First-principles data

| Crystal | Space group | Method | Remark | Energy of formation [eV per atom] |
|---|---|---|---|---|
| VNiGa2 intermetallic | P4/mmm, no. 123 | PBEsol | - | -0.32 |
| Nb12S3Se | Fm-3, no. 202 | r²SCAN | - | -0.24 |
| Rh3In4 intermetallic | R-3m, no. 166 | r²SCAN | - | -0.49 |
| Sc4CSe3 | I4/mmm | BLYP | doubtful: it includes the strain energy of another functional's geometry | -1.35 |
| BiGaGeTe4 | R3m, no. 160 | rev-vdW-DF2 | - | -0.15 |
| Cu2GeHgSSe3 | Cm, no. 8 | PET-MAD-S 1.6 (machine-learned potential) | - | -0.32 |
| Mg7In2 intermetallic | P-31m, no. 162 | GAM | - | 0.00 |
| CsRbAuP (cesium rubidium gold phosphide) | Ama2, no. 40 | MS-B86bl | doubtful: it includes the strain energy of another functional's geometry | -0.43 |